Task: estimate the MACE-MPA-0 (machine-learned potential) result for Ti₇IrSi₈ (titanium iridium silicide) (Pm).
Answer: lowest optical phonon frequency at Γ (imaginary shown as negative) 57.90 1/cm

Q: What does PBEsol give for HfTi₂NbSi₈ (hafnium titanium niobium silicide) (Amm2) (+4.5% isotropic strain within the (001) plane)?
A: The first-shell Hf bond distance (max.) is 2.872 Å and the strain component in the direction normal to (001) is -3.306 %.

Task: estimate the vdW-DF2 result for KVSe₂ (potassium vanadium selenide) (R3m).
Answer: magnetic moment 0.5 μB/atom

Task: estimate the LDA result for LiMnNbO₄ (lithium manganese niobium oxide) (Imma) (remark: not the ground state).
Answer: E_f -2.4 eV/atom